perite (PbBiO2Cl) was studied in r2SCAN, where its Bi 6p electron count per atom (filled states) equals 1.4, its barycentre of the filled part of the Bi 6p band referenced to the valence band edge Ev equals -3.23 eV, its O 2p electron count per atom (filled states) equals 4.9, its barycentre of the filled part of the O 2p band referenced to the valence band edge Ev equals -2.45 eV, its Cl 3p electron count per atom (filled states) equals 5.6 and its barycentre of the filled part of the Cl 3p band referenced to the valence band edge Ev equals -1.80 eV.
CaCu3Mn3RuO12 (space group R-3) was studied in r2SCAN+U, where its density of states at the Fermi level equals 0.20 per eV per atom.